Simulation summary

GLLB-SC gives CdSnO2 (space group P4/nmm) (at 2 GPa) a me* of 0.55 m_0.

RPBE gives an ultrathin sheet of Mo2SSe3 (uniaxial strain εxx = +1%, x ∥ shortest lattice vector) (remark: doubtful) an electron affinity χ of 3.8 eV.

PW91 predicts that LiNa3Br4 (space group No. 215) (remark: doubtful) has a mh* (harmonic average over directions) of 1.843 m_0.

r2SCAN+rVV10 predicts that graphite (C) (space group P63/mmc) (-1% biaxial strain in the (0001) plane) has an E_strained − E_unstrained of 7.810 meV atom⁻¹ and an average in-plane stress (tensile positive) of -13.66 GPa.